crystal; symmetry; case; method; remark; result
ZrIn3; I4/mmm; (100) surface, 8.4 Å film; DFT-HSE06; -; workfunction 4.16 eV
Li4BaBi2; R-3m; (11-20) surface, 12.1 Å film; DFT-r2SCAN; -; calculated band gap 0.97 eV
MnFeSi₂ (manganese iron silicide); P2₁; (100) surface, d_slab = 13.3 Å; DFT-HSE06; -; calculated band gap 0.00 eV
AgNiTe2; R-3m; neutral Ni interstitial, 28-atom cell; DFT-HSE06; -; electronic density of states near the Fermi level (within about 0.4 eV) 0.452 states/eV per atom
Hf₂VC₃ (hafnium vanadium carbide); I4/mmm; (001) surface, d_slab = 13.3 Å; SCAN+rVV10; -; workfunction 3.67 eV
Na3N; Pm-3m; -; DFT-PBEsol; -; electronic density of states near the Fermi level (within about 0.4 eV) 0.654 states/eV per atom
SrCaZr₂O₆ (strontium calcium zirconium oxide); I4̄2m; -; DFT (LDA); doubtful: it includes the strain energy of another functional's geometry; alloy formation enthalpy from the I4/mcm parent compounds SrZrO₃ and CaZrO₃ -1.877 meV per atom
Nb5Mo4Al; P4/mmm; (110) surface, 4.6 Å film; MACE-MPA-0 (machine-learned potential); -; surface energy γ 2.12 J m⁻²